| Formula | Symmetry | Method | Result |
|---|---|---|---|
| monoclinic Y6SbAs2P3 | C2/m, #12 | r2SCAN | As 4s-band center vs. EF (occupied states) -10.29 eV; As 4p orbital occupancy per atom 4.0; As 4p-band center vs. EF (occupied states) -2.17 eV; P 3p orbital occupancy per atom 4.0; P 3p-band center vs. EF (occupied states) -2.44 eV |
| LaScCu2As4 | P4mm | r2SCAN | Cu 3d-band center vs. EF (occupied states) -3.03 eV; As 4s orbital occupancy per atom 1.6; As 4s-band center vs. EF (occupied states) -10.95 eV; As 4p orbital occupancy per atom 3.7; As 4p-band center vs. EF (occupied states) -3.22 eV |
| tetragonal LaNiCuAs2 | I-4m2, #119 | r2SCAN | Cu 3d-band center vs. EF (occupied states) -3.60 eV; As 4s orbital occupancy per atom 1.6; As 4s-band center vs. EF (occupied states) -11.69 eV; As 4p orbital occupancy per atom 3.8; As 4p-band center vs. EF (occupied states) -3.92 eV |
| tetragonal TiNbSi2As2 | P4mm, #99 | r2SCAN | As 4s-band center vs. EF (occupied states) -11.03 eV; As 4p orbital occupancy per atom 3.5; As 4p-band center vs. EF (occupied states) -3.28 eV |
| monoclinic Ag2TeS3 | C2/c, #15 | r2SCAN | S 3p-band center vs. EF (occupied states) -3.62 eV |
| tetragonal Sr2Ni4InAs3 | P-4m2, #115 | r2SCAN | As 4s-band center vs. EF (occupied states) -11.60 eV; As 4p orbital occupancy per atom 4.1; As 4p-band center vs. EF (occupied states) -3.82 eV |
| monoclinic La4GeSb2Te | P2/m, #10 | r²SCAN+rVV10 | Te 5s-band center vs. EF (occupied states) -11.57 eV; Te 5p orbital occupancy per atom 4.4; Te 5p-band center vs. EF (occupied states) -3.34 eV |
| monoclinic AuNpI6 | C2/m, #12 | r²SCAN+rVV10 | I 5p-band center vs. EF (occupied states) -2.32 eV |
| Rb2Cu3PaCl12 | C2/m | r²SCAN+U+rVV10 | Pa 5f-band center vs. EF (occupied states) -3.65 eV; Cl 3p orbital occupancy per atom 5.4; Cl 3p-band center vs. EF (occupied states) -3.63 eV |
| cubic indium monotelluride | Fm-3m, #225 | r²SCAN+rVV10 | Te 5p-band center vs. EF (occupied states) -3.36 eV |
| hexagonal Zr4GaC2Sb | P-6m2, #187 | r2SCAN | C 2p-band center vs. EF (occupied states) -3.28 eV; Sb 5s orbital occupancy per atom 1.6; Sb 5s-band center vs. EF (occupied states) -10.02 eV; Sb 5p orbital occupancy per atom 3.5; Sb 5p-band center vs. EF (occupied states) -3.62 eV |
| rhombohedral Cr4SbSe8 | R-3m, #166 | r2SCAN | Se 4p-band center vs. EF (occupied states) -2.75 eV |
| hexagonal Np2Sb | P63/mmc, #194 | r2SCAN | Sb 5p-band center vs. EF (occupied states) -2.45 eV |
| orthorhombic Ag2GeSbSe4 | Pmn21, #31 | r²SCAN+rVV10 | Sb 5s-band center vs. EF (occupied states) -9.07 eV; Sb 5p orbital occupancy per atom 2.6; Se 4p orbital occupancy per atom 4.5; Se 4p-band center vs. EF (occupied states) -3.27 eV |
| orthorhombic Y2GaAs | Cmcm, #63 | r2SCAN | As 4s-band center vs. EF (occupied states) -10.83 eV; As 4p orbital occupancy per atom 4.0; As 4p-band center vs. EF (occupied states) -2.77 eV |
| rhombohedral La8Ge3PTe4 | R-3m, #166 | r²SCAN+rVV10 | Te 5p-band center vs. EF (occupied states) -3.34 eV |
| monoclinic Cu2InTeS2 | Cc, #9 | r2SCAN | Te 5s-band center vs. EF (occupied states) -11.35 eV; Te 5p orbital occupancy per atom 4.5; Te 5p-band center vs. EF (occupied states) -2.79 eV; S 3p orbital occupancy per atom 4.8; S 3p-band center vs. EF (occupied states) -3.82 eV |
| monoclinic Y6PtAs2S3 | C2/m, #12 | r2SCAN | As 4p-band center vs. EF (occupied states) -3.07 eV; S 3p orbital occupancy per atom 4.7; S 3p-band center vs. EF (occupied states) -5.03 eV |
| trigonal La2AsBr2 | P-3m1, #164 | r²SCAN+rVV10 | As 4p-band center vs. EF (occupied states) -2.75 eV; Br 4p orbital occupancy per atom 5.3; Br 4p-band center vs. EF (occupied states) -4.85 eV |
| ZrSnSe2 | R-3m | r²SCAN+rVV10 | Se 4p-band center vs. EF (occupied states) -3.69 eV |
| monoclinic ScHf2ZrAs4 | P2/m, #10 | r2SCAN | As 4s-band center vs. EF (occupied states) -12.06 eV; As 4p orbital occupancy per atom 3.9; As 4p-band center vs. EF (occupied states) -4.08 eV |
| monoclinic Y4SnAsTe2 | P2/m, #10 | r²SCAN+rVV10 | Te 5p-band center vs. EF (occupied states) -4.12 eV |
| monoclinic La6P2TeS3 | C2/m, #12 | r²SCAN+rVV10 | Te 5s-band center vs. EF (occupied states) -12.09 eV; Te 5p orbital occupancy per atom 4.3; Te 5p-band center vs. EF (occupied states) -3.84 eV; S 3p orbital occupancy per atom 4.5; S 3p-band center vs. EF (occupied states) -4.52 eV |
| hexagonal SnTaS2 | P63/mmc, #194 | r2SCAN | S 3p-band center vs. EF (occupied states) -4.20 eV |